Calculated properties

When orthorhombic FeRuP3 in No. 36 is calculated with r²SCAN+rVV10, the average volume per atom is 13.8 Å³/atom.

We ran GW (G0W0@r²SCAN) on tetragonal Rb2K3Ag4TbCu4F32 in No. 75 (start: r²SCAN) (remark: 4f levels left out) and found that its calculated band gap is 5.30 eV.

When orthorhombic Sr3V2MoGe3 in No. 25 is calculated with r2SCAN, the calculated band gap is 0.00 eV.

We ran r²SCAN+rVV10 on rhombohedral In5BiSb3As in No. 160 and found that its modulus of rigidity is 21 GPa and its Young modulus is 54 GPa.

We ran r2SCAN on orthorhombic Ba4TaV3O12 in No. 71 and found that its average volume per atom is 12.8 Å³/atom.

We ran r²SCAN+U+rVV10 on Cs2FeAuCl6 in I4/mmm and found that its ρ is 4.49 g/cc and its energy above the convex hull of competing phases is 74 meV atom⁻¹.

When Nb4Si in R-3 (no spin) is calculated with r2SCAN, the calculated band gap is 0.00 eV.

When the orthorhombic Ag2SiO3 (0 1 0) surface in No. 39 is calculated with r2SCAN, the ionization potential is 6.05 eV.

We ran r2SCAN on the (310) surface of W4Mo in I4/m and found that its WF is 4.82 eV.

We ran r2SCAN on the (001) surface of ZnAl2S4 in P21 and found that its surface energy is 0.19 J/m².

We ran r2SCAN on monoclinic Sr2GeO3 in No. 14 and found that its ρ is 5.05 g/cc, its energy above the convex hull of competing phases is 105 meV atom⁻¹ and its crystal binding energy relative to isolated atoms is 5.15 eV per atom.

When triclinic BiFeInTe4 in No. 2 is calculated with r²SCAN+rVV10, the formation energy per atom is -0.24 eV per atom.

We ran r2SCAN on triclinic SrTaSO7 in No. 2 and found that its ρ is 5.16 g/cc, its energy above the convex hull of competing phases is 57 meV atom⁻¹ and its crystal binding energy relative to isolated atoms is 5.74 eV per atom.

When TaGa2Ge2 in Pnma is calculated with r2SCAN, the calculated band gap is 0.00 eV.

We ran r2SCAN on the Heusler Pd2MnIn (2 1 1) surface and found that its WF is 4.26 eV.

We ran a learned potential, on a structure that the potential relaxed and DFT didn't on Cu3VS3 in R-3 and found that its V_MLIP (MLIP-relaxed geometry, not DFT-relaxed) is 15.43 Å³/atom, its MLIP formation energy (MLIP-relaxed structure, no DFT relaxation) is -0.489 eV per atom and its MLIP energy above competing phases (MLIP-relaxed structure, no DFT relaxation) is 109 meV atom⁻¹.